Computed values

1. amorphous HfO2 between TiN(001) electrodes, Hf atom (bonded to 7 O at 2.07 to 2.38 Å and 1 N at 2.61 Å; 2.7 Å into the amorphous HfO2 from the electrode's outer plane) in a stack: PBEsol ΔSCF on r²SCAN geometries (remark: atoms' shifts narrowly missed their lab check; one small model of the interface; the stack has a lower, rebuilt form; a final state screened by an electron from the metal, up to 1 eV under the poorly screened one; the oxide's binding energies are probably too high) Fermi-referenced Hf 4f binding energy of the solid minus the vacuum-referenced value for HfF4 gas -8.10 eV